Calculated properties

crystal  space group  method  result
ordered Mg0.5Zn0.5Te0.25Se0.75  Fmm2  HSEsol  calculated E_gap 2.54 eV
manganese(II) orthogermanate  Fddd  r2SCAN+U  calculated direct band gap 1.99 eV